First-principles data

Mn<sub>2</sub>OSe (space group P-4m2), +2% biaxial strain in the (001) plane / PET-OMat-S (machine-learned potential) / strain energy per atom: 8.263 meV per atom / average in-plane stress (tensile positive): 1.460 GPa
Cr3Si-type triniobium aluminide, -1% biaxial strain in the (110) plane / PET-OMat-S (machine-learned potential) / strain energy per atom: 1.689 meV per atom / average in-plane stress (tensile positive): -1.620 GPa
glaserite K<sub>1.5</sub>Na<sub>0.5</sub>SO<sub>4</sub>, -1.2% biaxial strain in the (10-10) plane / PET-OMAD-S (machine-learned potential) / strain energy per atom: 0.936 meV per atom / average in-plane stress (tensile positive): -0.888 GPa
rhombohedral Sb (space group R-3m), +1% biaxial strain in the (0001) plane / SevenNet-0 (machine-learned potential) / strain energy per atom: 1.140 meV per atom / average in-plane stress (tensile positive): 0.558 GPa
AgTi<sub>2</sub> (space group I4/mmm), +3% uniaxial strain along [110] / EAM (force field) / strain energy per atom: 2.034 meV per atom / stress along the uniaxial loading direction (positive for tension): 1.261 GPa
MgScAlO4 (space group R3m), -0.8% uniaxial strain along [11-20] / DFT-PBE / strain energy per atom: 0.436 meV per atom / stress along the uniaxial loading direction (positive for tension): -1.570 GPa
YScN2 (space group C2/m), -0.8% uniaxial strain along [100] / DFT-PBEsol / strain energy per atom: 0.876 meV per atom / stress along the uniaxial loading direction (positive for tension): -2.615 GPa
Zn<sub>6</sub>S<sub>5</sub>Te (space group Cm), -1% uniaxial strain along [100] / Stillinger-Weber (force field) / strain energy per atom: 0.584 meV per atom / stress along the uniaxial loading direction (positive for tension): -0.882 GPa
Sc2AlIn3N6 (space group C2/m), +2.25% shear strain between [100] and [010] / PET-OMAD-S (machine-learned potential) / strain energy per atom: 2.209 meV per atom / shear stress τ: 2.748 GPa
ordered Ga<sub>0.5</sub>Al<sub>0.5</sub>P (space group R3m), +3.6% shear strain between [0001] and [1-100] / DFT-PBE (remark: doubtful: the cell may not be fully relaxed) / strain energy per atom: 3.577 meV per atom / shear stress τ: 1.321 GPa
WMoS4 (space group P-6m2), +3.6% uniaxial strain along [0001] / PBE+D3(BJ) / strain energy per atom: 3.285 meV per atom / stress along the uniaxial loading direction (positive for tension): 1.690 GPa
Sn<sub>7</sub>Ir<sub>5</sub> (space group I4mm), -1.5% uniaxial strain along [001] / DFT-PBE / strain energy per atom: 2.445 meV per atom / stress along the uniaxial loading direction (positive for tension): -2.494 GPa